Simulation summary

MgRh3Al2 (space group P4/mmm) | r2SCAN | bulk modulus 177 GPa